DFT results

Formula & Symmetry & Case & Method & Remark & ⁹¹Zr quadrupole coupling constant CQ [MHz] \\
\hline
HfZrO4 & Pc & C on O's site next to Ti on Hf's site, polar orthorhombic phase, Hf and Zr in alternate (001) planes, charge +1, spin 1/2, on the O site with 2 Hf and 1 Zr at a mean 2.11 Å, about C1 symmetry, nucleus: Zr with 6 O at 2.03 to 2.28 Å and 1 C at 2.59 Å, 2.59 Å from the atom with the most spin & DD-PBE0 on HSE06 geometries & not checked against measurements; this charge is never the stable one & -52.5 \\
m-zirconium oxide & - & Ca-on-Zr substitution complexed with an O-site vacancy, charge -1, spin 1/2, on the O site with 3 Zr at a mean 2.09 Å, about C1 symmetry, nucleus: Zr with 6 O at 2.05 to 2.27 Å, 3.48 Å from the atom with the most spin & r²SCAN on HSE06 geometries & not checked against measurements & -46.0 \\